Calculated properties

- CoMn2 (C2/m): r2SCAN per-atom electron population of the occupied Mn(3d) states 5.7, band center ε_3d − E_F of occupied Mn states -3.03 eV, per-atom electron population of the occupied Co(3d) states 7.8, band center ε_3d − E_F of occupied Co states -2.26 eV
- Ag2AlMgS4 (I-4): r2SCAN per-atom electron population of the occupied Ag(4d) states 9.7, band center ε_4d − E_F of occupied Ag states -3.10 eV, per-atom electron population of the occupied Al(3p) states 1.6, per-atom electron population of the occupied S(3p) states 5.0, band center ε_3p − E_F of occupied S states -2.55 eV
- PdRhTe4 (P2/m): r²SCAN+rVV10 per-atom electron population of the occupied Pd(4d) states 9.1, band center ε_4d − E_F of occupied Pd states -3.71 eV, per-atom electron population of the occupied Rh(4d) states 8.3, band center ε_4d − E_F of occupied Rh states -2.71 eV, per-atom electron population of the occupied Te(5s) states 1.8, band center ε_5s − E_F of occupied Te states -11.56 eV
- BaNi3P3 (Pm-3n): r2SCAN per-atom electron population of the occupied Ba(5p) states 6.0, band center ε_5p − E_F of occupied Ba states -12.96 eV, per-atom electron population of the occupied Ni(3d) states 8.8, band center ε_3d − E_F of occupied Ni states -2.36 eV, per-atom electron population of the occupied P(3p) states 4.0, band center ε_3p − E_F of occupied P states -3.70 eV
- MnNbV (Amm2): r2SCAN per-atom electron population of the occupied Nb(4d) states 4.3, band center ε_4d − E_F of occupied Nb states -1.98 eV, per-atom electron population of the occupied V(3d) states 4.0, band center ε_3d − E_F of occupied V states -1.65 eV, per-atom electron population of the occupied Mn(3d) states 5.8, band center ε_3d − E_F of occupied Mn states -2.49 eV
- S5Sb2Tl4 (Cm): r²SCAN+rVV10 per-atom electron population of the occupied Tl(6s) states 1.8, occupied Tl 6s band center relative to the valence band maximum -4.63 eV, per-atom electron population of the occupied Tl(6p) states 1.0, per-atom electron population of the occupied Sb(5s) states 1.7, occupied Sb 5s band center relative to the valence band maximum -8.92 eV, per-atom electron population of the occupied Sb(5p) states 2.5
- F2O6P2Pu (C2/m): r²SCAN+rVV10 per-atom electron population of the occupied O(2p) states 4.9, occupied O 2p band center relative to the valence band maximum -3.36 eV, per-atom electron population of the occupied F(2p) states 5.5, occupied F 2p band center relative to the valence band maximum -5.66 eV
- GaIrNi (C2/m): r2SCAN per-atom electron population of the occupied Ga(4p) states 2.3, band center ε_4p − E_F of occupied Ga states -4.62 eV
- Cs2F6HgZn (Fm-3m): r2SCAN per-atom electron population of the occupied F(2p) states 5.8, occupied F 2p band center relative to the valence band maximum -2.31 eV
- K2S4Si (C2/m): r²SCAN+rVV10 per-atom electron population of the occupied K(3p) states 6.0, occupied K 3p band center relative to the valence band maximum -12.88 eV, per-atom electron population of the occupied Si(3p) states 2.2, per-atom electron population of the occupied S(3p) states 4.7, occupied S 3p band center relative to the valence band maximum -2.20 eV
- Ca2CuPt4Sn3 (P-4m2): r2SCAN per-atom electron population of the occupied Sn(5p) states 3.0, band center ε_5p − E_F of occupied Sn states -3.67 eV
- Ga2Pd2ScZn (P-3m1): r2SCAN per-atom electron population of the occupied Sc(3d) states 1.9, band center ε_3d − E_F of occupied Sc states -2.16 eV, per-atom electron population of the occupied Pd(4d) states 9.3, band center ε_4d − E_F of occupied Pd states -3.66 eV, per-atom electron population of the occupied Zn(3d) states 10, band center ε_3d − E_F of occupied Zn states -7.70 eV
- YMnNi2 (R-3m): r2SCAN per-atom electron population of the occupied Y(4d) states 2.2, band center ε_4d − E_F of occupied Y states -2.26 eV, per-atom electron population of the occupied Mn(3d) states 5.6, band center ε_3d − E_F of occupied Mn states -2.96 eV, per-atom electron population of the occupied Ni(3d) states 8.9, band center ε_3d − E_F of occupied Ni states -1.89 eV
- Fe3PdSb8 (P2/m): r2SCAN per-atom electron population of the occupied Fe(3d) states 7.0, band center ε_3d − E_F of occupied Fe states -1.98 eV, per-atom electron population of the occupied Pd(4d) states 9.2, band center ε_4d − E_F of occupied Pd states -3.97 eV, per-atom electron population of the occupied Sb(5s) states 1.7, band center ε_5s − E_F of occupied Sb states -9.46 eV
- B3IrU (P63/mmc): r2SCAN per-atom electron population of the occupied U(6d) states 2.8, band center ε_6d − E_F of occupied U states -4.65 eV, per-atom electron population of the occupied U(5f) states 2.8, band center ε_5f − E_F of occupied U states -1.19 eV, per-atom electron population of the occupied Ir(5d) states 7.6, band center ε_5d − E_F of occupied Ir states -4.15 eV
- LaNi2Sb2Sr (P-3m1): r2SCAN per-atom electron population of the occupied Sb(5s) states 1.6, band center ε_5s − E_F of occupied Sb states -9.46 eV, per-atom electron population of the occupied Sb(5p) states 4.1, band center ε_5p − E_F of occupied Sb states -2.71 eV
- Ge3NbNi12 (P4/mmm): r2SCAN per-atom electron population of the occupied Ge(4p) states 3.1, band center ε_4p − E_F of occupied Ge states -5.10 eV
- AlCGaSc2 (P4/mmm): r2SCAN per-atom electron population of the occupied Al(3p) states 1.9, per-atom electron population of the occupied C(2p) states 3.7, band center ε_2p − E_F of occupied C states -3.67 eV
- Ca2InOSc (P4/mmm): r2SCAN per-atom electron population of the occupied O(2p) states 5.2, band center ε_2p − E_F of occupied O states -5.59 eV
- BaO5PdY2 (P4/mbm): r2SCAN per-atom electron population of the occupied Ba(5p) states 5.9, occupied Ba 5p band center relative to the valence band maximum -11.47 eV, per-atom electron population of the occupied Y(4d) states 1.2, occupied Y 4d band center relative to the valence band maximum -3.01 eV, per-atom electron population of the occupied Pd(4d) states 8.6, occupied Pd 4d band center relative to the valence band maximum -2.46 eV
- Cu3O14P4 (P-1): r2SCAN per-atom electron population of the occupied Cu(3d) states 9.1, occupied Cu 3d band center relative to the valence band maximum -2.48 eV, per-atom electron population of the occupied P(3p) states 1.1, occupied P 3p band center relative to the valence band maximum -5.81 eV, per-atom electron population of the occupied O(2p) states 5.0, occupied O 2p band center relative to the valence band maximum -3.48 eV
- GeNi3Y3 (C2/m): r2SCAN per-atom electron population of the occupied Ge(4p) states 3.2, band center ε_4p − E_F of occupied Ge states -3.05 eV
- BaInSn (P63/mmc): r2SCAN per-atom electron population of the occupied Ba(5p) states 6.0, band center ε_5p − E_F of occupied Ba states -14.19 eV, per-atom electron population of the occupied In(5s) states 1.3, band center ε_5s − E_F of occupied In states -5.84 eV, per-atom electron population of the occupied In(5p) states 2.3, band center ε_5p − E_F of occupied In states -2.83 eV
- Ca2N4NbTa (P2/m): r2SCAN per-atom electron population of the occupied Ta(5d) states 2.9, band center ε_5d − E_F of occupied Ta states -4.87 eV, per-atom electron population of the occupied Nb(4d) states 3.2, band center ε_4d − E_F of occupied Nb states -4.29 eV, per-atom electron population of the occupied N(2p) states 4.4, band center ε_2p − E_F of occupied N states -4.56 eV